restructured amorphous SiO₂ surface bearing OH groups following uptake of 1.4 HF per nm², simulation cell with a 1.45 nm² cross-section parallel to the surface by r2SCAN+rVV10 (remark: a rebuilt layer, which a real surface needn't reach; one patch of a glass that a learned potential made) → ⟨q_Bader⟩ before modification, surface Si sites taking up 1 added F 3.35 e, ⟨q_Bader⟩ after modification, surface Si coordinated by 1 added F 3.37 e, average initial length of the Si–O back bonds left unbroken by the modification, for surface Si atoms that bond to 1 added F 1.625 angstrom, d_bb(Si–O), mean over intact back bonds, after modification, surface Si bonded to 1 added F 1.610 angstrom